Formula & Theory & Remark & ΔEv (Mo0.25W0.75S2 relative to ZrSeS) [eV] \\
\hline
2D heterostructure ZrSeS/Mo0.25W0.75S2 & r²SCAN+rVV10 with HSE06 band edges & this method failed a lab check: barrier for holes & 0.249 \\